First-principles data

TiTaSi4 (Amm2), neutral tantalum-on-titanium antisite defect (Ta_Ti), supercell size: 30 atoms, reference: pure elements
functional: r2SCAN meta-GGA
formation energy: 1.0 eV

SnGe (P3m1), Bi substituting for Ge (next to 4 Ge), 1 in 12
functional: MS2
average DOS within approximately ±0.4 eV of the Fermi level: 0.179 states/eV per atom

Ti3In, film, in (0001) orientation,, thickness ≈ 7 Å, Hf substituted for the outermost In
functional: r2SCAN+rVV10
remark: doubtful
work function Φ: 4.4 eV

hcp Hf, (11-20) surface plane, 8.0 Å thick film
functional: r2SCAN meta-GGA
remark: doubtful: it includes the strain energy of another functional's geometry
surface energy σ: 2.0 J m-2

HfZr2NbN4 (P-6m2)
functional: DFT (PBEsol)
E_form: -1.8 eV/atom

cuprite Cu2O
functional: DFT-LDA
cell length a: 4.181 angstrom
experimental value: a = 4.27 Å

PbBr2 (P63mc), 2D sheet, 1L
functional: r2SCAN+rVV10
ionization potential: 7.3 eV

CdCl2, 2D sheet
functional: DFT (PBEsol)
EA: 3.9 eV

InGa2Al2N5 (Cm), neutral indium-on-aluminum antisite defect (In_Al) (site 2 of 2), supercell size: 30 atoms, reference: pure elements
functional: r2SCAN meta-GGA
formation energy: 3.1 eV

9R-ZnS (R3m), (11-20) surface plane, 7.5 Å thick film
functional: DFT (PBE)
computed smallest valence-to-conduction band gap at the same k-point: 2.805 eV
experimental value: bulk ZnS (zincblende, F-43m): band gap = 3.7 eV (300 K)

In3GaSe3S (P3m1), phosphorus at the selenium position (P_Se) (site 2 of 3), site fraction 1/12
functional: PBE+D3(BJ)
remark: doubtful: the moment doesn't fit the electron count, so bands are partly filled on this k-mesh
computed energy separation between the highest filled and lowest empty states: 0.000 eV

WMo3S8 (P-6m2), gallium at the tungsten position (Ga_W), site fraction 1/4
functional: PBE+D3(BJ)
computed largest Eg near the Fermi energy: 0.472 eV
computed energy separation between the highest filled and lowest empty states: 0.000 eV